DFT results

We ran r²SCAN on Y2PtAl8 (space group P4/mmm) and found that its compression modulus is 94 GPa.

When BaCaMg2In2 (space group P-3m1) is calculated with r²SCAN, the compression modulus is 32 GPa.

When Hf4Cu2S (space group C2/m) is calculated with r²SCAN, the compression modulus is 140 GPa.

When TmNiSb (space group F-43m) is calculated with r²SCAN, the compression modulus is 104 GPa.